Bi12 Fe1 O20 (I222); r2SCAN+U and HSE06; stiffness coefficient c44 18.0 GPa; stiffness coefficient c55 20.7 GPa; stiffness coefficient c66 27.1 GPa
yttrium molybdate (Y₂Mo₃O₁₂) (P-42₁m); DFT (r2SCAN); stiffness coefficient c11 115 GPa; stiffness coefficient c12 46.2 GPa; stiffness coefficient c13 39.8 GPa; stiffness coefficient c33 113 GPa; stiffness coefficient c44 29.8 GPa; stiffness coefficient c66 35.0 GPa
As1 P2 Sb1 (Cm); r2SCAN+rVV10 and r2SCAN; stiffness coefficient c46 -8.5 GPa
potassium hydrogen cyanamide (CHKN₂) (P2₁2₁2₁); r2SCAN+rVV10 and r2SCAN; stiffness coefficient c44 1.1 GPa; stiffness coefficient c55 7.2 GPa; stiffness coefficient c66 6.1 GPa
AgAlSeS (I212121); DFT (r2SCAN); stiffness coefficient c44 24.8 GPa; stiffness coefficient c55 12.9 GPa; stiffness coefficient c66 28.8 GPa
chalcopyrite silver aluminum sulfide; DFT (r2SCAN); stiffness coefficient c11 92.2 GPa; stiffness coefficient c12 61.3 GPa; stiffness coefficient c13 61.5 GPa; stiffness coefficient c33 82.8 GPa; stiffness coefficient c44 24.3 GPa; stiffness coefficient c66 32.1 GPa
Co2 O9 Sr3 Ta1 (C2); r2SCAN+U and HSE06; stiffness coefficient c46 -16.3 GPa
Al4 Cu1 Ga1 Se8 (P-42m); DFT (r2SCAN); stiffness coefficient c11 70.2 GPa; stiffness coefficient c12 41.3 GPa; stiffness coefficient c13 30.8 GPa; stiffness coefficient c33 65.0 GPa; stiffness coefficient c44 32.4 GPa; stiffness coefficient c66 46.1 GPa
aluminogermanate sodalite Na₄Al₃Ge₃O₁₂Br; DFT (r2SCAN); stiffness coefficient c11 80.7 GPa; stiffness coefficient c12 44.9 GPa; stiffness coefficient c44 31.0 GPa
NiTa2O6 (P321); r2SCAN+U and HSE06; stiffness coefficient c11 346 GPa; stiffness coefficient c12 150 GPa; stiffness coefficient c13 173 GPa; stiffness coefficient c33 354 GPa; stiffness coefficient c44 136 GPa; stiffness coefficient c14 -0.1 GPa
La2MgZnSe5 (Cmc21); DFT (r2SCAN); stiffness coefficient c11 128 GPa; stiffness coefficient c12 41.2 GPa; stiffness coefficient c13 43.3 GPa; stiffness coefficient c22 103 GPa; stiffness coefficient c23 43.9 GPa; stiffness coefficient c33 101 GPa
TiV3O8 (Cc); r2SCAN+U and HSE06; stiffness coefficient c44 60.4 GPa; stiffness coefficient c55 74.5 GPa; stiffness coefficient c66 52.4 GPa; stiffness coefficient c15 12.4 GPa; stiffness coefficient c25 7.5 GPa; stiffness coefficient c35 -2.5 GPa
Ag2 Hg1 S2 Se2 Si1 (C2); DFT (r2SCAN); stiffness coefficient c11 64.2 GPa; stiffness coefficient c12 40.0 GPa; stiffness coefficient c13 37.6 GPa; stiffness coefficient c22 60.9 GPa; stiffness coefficient c23 44.1 GPa; stiffness coefficient c33 72.7 GPa
Ag2 Ge1 S3 (Cmc2₁); DFT (r2SCAN); stiffness coefficient c11 65.7 GPa; stiffness coefficient c12 50.0 GPa; stiffness coefficient c13 40.8 GPa; stiffness coefficient c22 83.9 GPa; stiffness coefficient c23 48.6 GPa; stiffness coefficient c33 89.1 GPa
Al1 Cu2 In1 Te4 (I-4); r2SCAN+rVV10 and r2SCAN; stiffness coefficient c11 75.9 GPa; stiffness coefficient c12 45.1 GPa; stiffness coefficient c13 45.5 GPa; stiffness coefficient c33 74.7 GPa; stiffness coefficient c44 32.5 GPa; stiffness coefficient c66 32.5 GPa
Al4 O15 Sr6 Y2 (C2); DFT (r2SCAN); stiffness coefficient c44 55.7 GPa; stiffness coefficient c55 67.6 GPa; stiffness coefficient c66 54.5 GPa; stiffness coefficient c15 -5.6 GPa; stiffness coefficient c25 3.9 GPa; stiffness coefficient c35 -2.5 GPa
selenium disulfide (SeS₂) (C2); r2SCAN+rVV10 and r2SCAN; stiffness coefficient c44 8.6 GPa; stiffness coefficient c55 23.9 GPa; stiffness coefficient c66 3.4 GPa; stiffness coefficient c15 -9.9 GPa; stiffness coefficient c25 2.1 GPa; stiffness coefficient c35 -32.9 GPa
Nb1 Ni2 Sc1 Sn2 (R3m); DFT (r2SCAN); stiffness coefficient c11 232 GPa; stiffness coefficient c12 79.1 GPa; stiffness coefficient c13 79.6 GPa; stiffness coefficient c33 220 GPa; stiffness coefficient c44 82.3 GPa; stiffness coefficient c14 6.7 GPa
CdZnTe2 (R3m); r2SCAN+rVV10 and r2SCAN; stiffness coefficient c11 72.6 GPa; stiffness coefficient c12 32.8 GPa; stiffness coefficient c13 30.7 GPa; stiffness coefficient c33 84.0 GPa; stiffness coefficient c44 15.5 GPa; stiffness coefficient c14 -6.3 GPa
O8 Sn3 Sr2 (P6₃mc); DFT (r2SCAN); stiffness coefficient c11 183 GPa; stiffness coefficient c12 96.2 GPa; stiffness coefficient c13 73.3 GPa; stiffness coefficient c33 134 GPa; stiffness coefficient c44 17.4 GPa
Hg1 P2 (Pna2₁); DFT (r2SCAN); stiffness coefficient c44 41.6 GPa; stiffness coefficient c55 36.8 GPa; stiffness coefficient c66 37.7 GPa
Ag2 F2 S1 Se1 Sr2 (P4mm); DFT (r2SCAN); stiffness coefficient c11 116 GPa; stiffness coefficient c12 35.7 GPa; stiffness coefficient c13 45.6 GPa; stiffness coefficient c33 77.9 GPa; stiffness coefficient c44 33.0 GPa; stiffness coefficient c66 27.9 GPa
As1 Bi1 N1 (Cm); r2SCAN+rVV10 and r2SCAN; stiffness coefficient c44 4.3 GPa; stiffness coefficient c55 1.5 GPa; stiffness coefficient c66 20.7 GPa; stiffness coefficient c15 -0.5 GPa; stiffness coefficient c25 0.2 GPa; stiffness coefficient c35 0.3 GPa
PS3F (Pc); r2SCAN+rVV10 and r2SCAN; stiffness coefficient c46 -0.7 GPa
Hg2 I1 Na1 O2 (P6₂22); DFT (r2SCAN); stiffness coefficient c11 88.8 GPa; stiffness coefficient c12 49.6 GPa; stiffness coefficient c13 13.9 GPa; stiffness coefficient c33 46.7 GPa; stiffness coefficient c44 4.7 GPa
Ag2 Ba1 Hf1 Se4 (I222); r2SCAN+rVV10 and r2SCAN; stiffness coefficient c44 9.9 GPa; stiffness coefficient c55 6.2 GPa; stiffness coefficient c66 17.4 GPa
Cu2 F8 Zr1 (I222); r2SCAN and HSE06; stiffness coefficient c11 21.9 GPa; stiffness coefficient c12 19.0 GPa; stiffness coefficient c13 45.7 GPa; stiffness coefficient c22 75.3 GPa; stiffness coefficient c23 52.5 GPa; stiffness coefficient c33 199 GPa
sodium yttrium pyrophosphate (NaYP₂O₇) (P2₁); DFT (r2SCAN); stiffness coefficient c44 14.7 GPa; stiffness coefficient c55 20.6 GPa; stiffness coefficient c66 47.3 GPa; stiffness coefficient c15 -10.3 GPa; stiffness coefficient c25 -4.4 GPa; stiffness coefficient c35 -14.2 GPa
CuCd2GaSe4 (I-42m); r2SCAN+rVV10 and r2SCAN; stiffness coefficient c11 76.5 GPa; stiffness coefficient c12 52.6 GPa; stiffness coefficient c13 54.6 GPa; stiffness coefficient c33 83.0 GPa; stiffness coefficient c44 27.1 GPa; stiffness coefficient c66 30.7 GPa
Cd1 Sn1 Te4 Tl2 (I-42m); r2SCAN+rVV10 and r2SCAN; stiffness coefficient c11 39.7 GPa; stiffness coefficient c12 18.4 GPa; stiffness coefficient c13 16.8 GPa; stiffness coefficient c33 59.8 GPa; stiffness coefficient c44 15.7 GPa; stiffness coefficient c66 14.9 GPa
La1 O6 Pd1 Sb1 (P312); DFT (r2SCAN); stiffness coefficient c11 249 GPa; stiffness coefficient c12 132 GPa; stiffness coefficient c13 105 GPa; stiffness coefficient c33 176 GPa; stiffness coefficient c44 59.5 GPa; stiffness coefficient c15 -19.6 GPa
orthorhombic GeS2 (Fdd2); r2SCAN+rVV10 and r2SCAN; stiffness coefficient c44 7.6 GPa; stiffness coefficient c55 20.4 GPa; stiffness coefficient c66 17.8 GPa